First-principles data

PBEsol+D3 gives α-cristobalite SiO2 (P41212) (+4.5% shear strain between [001] and [110]) a hole mass (harmonic mean over directions) of 1.642 m_e.

SCAN predicts that ordered In₀.₅Al₀.₅P (No. 156) has a hole mass (harmonic mean over directions) of 0.331 m_e.

r2SCAN gives Cu3In2 (C2/m) a density of 8.692 g/cm³, a mean distance to the nearest neighbour of 2.577 Å, a lattice constant a of 9.552 Å, a lattice constant b of 3.080 Å, a lattice constant c of 11.15 Å and a β of the conventional cell of 101.7 °.

LDA predicts that HCl (Pnma) (at 3 GPa) has a hole mass (harmonic mean over directions) of 0.953 m_e.

r²SCAN+D3(BJ) predicts that CaAt₂ (No. 164) has an energy of formation of -1.9 eV per atom.

WC gives TiSiO₄ (No. 65) (lattice parameters set to GeSiO₄ values) a calculated smallest direct gap of 1.001 eV.

PBEsol predicts that YV₂O₆ (No. 162) has an energy of formation of -2.8 eV per atom.

PET-MAD-S 1.6 (machine-learned potential) gives NbW2Al5 (P4/mmm) a lowest optical phonon at the zone centre (negative if imaginary) of 71.72 cm⁻¹.

HSE06 gives Fe₂InSi (No. 123) (remark: doubtful: the cell isn't fully relaxed) a volume of 15 Å³ per atom.

WC predicts that K₄AuI₂Cl (No. 65) has a calculated band gap of 3.2 eV.

LDA predicts that C₁₆H₁₁BrO (No. 14) has a hole mass (harmonic mean over directions) of 4.683 m_e.

PBEsol predicts that KInSe (No. 63) has a lowest optical phonon at the zone centre (negative if imaginary) of 49.96 cm⁻¹.